Formula & Space group & System & Method & Remark & Result \\
\hline
Al(CH₃)Br adsorbed on Al-terminated D023-ZrAl₃(110) & - & - & rev-vdW-DF2 & - & minimum bond length from adsorbed-species aluminum to surface zirconium 2.80 Å; minimum Al-Al bond length between adsorbate and surface 2.88 Å; minimum bond length from adsorbed-species bromine to surface aluminum 2.54 Å; d(Al–Br) in the adsorbate 2.60 Å; d(Al–C) in the adsorbate 1.97 Å; d(C–H) in the adsorbate 1.10 Å \\
monoclinic ZrO2 & P21/c & Ge on Zr's site next to Nb on Zr's site, charge -2, spin 1/2, about C1 symmetry, nucleus: Ge with 3 O at 1.95 to 2.02 Å, part of the defect, 3.09 Å from the atom with the most spin & hybrid DFT (HSE06) & the isotropic part lacks core polarization & isotropic ⁷³Ge hyperfine constant 4.40 MHz; uniaxial part (A∥ − A_iso)/2 of the Ge-73 hyperfine tensor -0.30 MHz \\
cubic O₃Y₂ & #206 & (Ge_Y–Ge_Y) defect complex, charge -1, spin 1/2, on the Y site with 6 O at a mean 2.28 Å and the Y site with 6 O at a mean 2.28 Å, about C1 symmetry, nucleus: O with 1 Ge at 1.78 Å and 2 Y at 2.22 to 2.50 Å, 1.78 Å from the atom with the most spin & hybrid DFT (HSE06) & this charge is never the stable one & site-projected net spin of p character (PAW sphere) 0.087 electrons \\
fluorinated monoclinic HfO₂(1̄11) at a coverage of 18.3 F nm⁻² & - & one impact of a neutral 25 eV F atom, incident along the normal, aimed at a point 0.1 Å from the highest Hf atom, on a line that passes 0.54 Å from F 1.8 Å above the top and 0.10 Å from Hf at the top, slab at 0 K & r2SCAN molecular dynamics & not checked against measurements; one trajectory, not a mean & relaxed fluorine depth below the host's highest atom, negative above it, for the atom that stays -1.5 Å; number of unrestored bonds in the slab between the remaining atoms, after relaxing 1; number of new bonds in the slab between the atoms that remain, after relaxing 1 \\
[Bi(C₁₀H₁₂N₂O₈)(H₂O)₂]− in water & - & dodecahedral, singlet, ligand bound by 2 amine N and 4 carboxyl O; ligand, in any protonation state: ethylenediaminetetraacetate & ωB97M-V/SMD//B3LYP-D4 with no outer waters & - & Bi IAO atomic charge 1.66 e; intrinsic atomic orbital charge on the ethylenediaminetetraacetate ligand -2.80 e; average intrinsic atomic orbital (IAO) charge per coordinated water molecule 0.07 e; most positive H atomic charge (IAO) 0.419 e \\
alpha-quartz O₂Si & #154 & (As_Si–C_O) defect complex, net spin 2 μB at charge +3 and 1 μB at charge +2, in a metastable form at charge +2 & hybrid DFT (HSE06) & it has rearranged away from the named sites; one charge is never the lowest (negative U); the same atoms are lower as another defect; the spin is unsure; the pair isn't bound at some charges; an unsure charge correction & mass-weighted displacement ΔQ between charge states +3 and +2 3.77 amu^½ Å; peak atomic displacement for the +3/+2 charge-state pair 0.37 Å \\
amorphous SiC:H with a hydrogen content of 42 at.% (simulation cell Si₄₀C₄₄H₆₀) & - & reaction Si-Si + CH3OH → Si-OCH3 + H-Si of one molecule with one Si-Si bond, at one 2.39 Å bond picked for a low transition state, with the attacked Si bonded to 2 C and 2 Si, and the leaving Si to 1 H, 2 C and 1 Si at angles of 98°, 116° and 116° to the bond & r2SCAN on r2SCAN+rVV10 geometries & barely checked against measurements; the glass is a bond-switching model; probably about 0.2 eV too low, to judge by coupled cluster on molecules & energy of the activated complex relative to the free gas and the bare glass 2.11 eV; activation energy relative to the molecule's lowest-energy state next to the bond 1.55 eV \\
bare Ge(100), with buckled dimers (p(2×2)) & - & surface Ge atom (bonded to 3 Ge, and to C of the adsorbate; 0.7 Å below the adsorbate-free surface's top heavy atom) beside intact adsorbed CO, coverage 0.78 per nm² & HSE06 ΔSCF on r2SCAN+rVV10 geometries & a 3p hole stands in for the 3d one & Ge 3d5/2 binding energy (referenced to the vacuum level of the adsorbate-free surface, calibrated to one measured line) 34.37 eV; Ge 3d5/2 chemical shift referenced to the substrate's own Ge 3d5/2 line 0.54 eV \\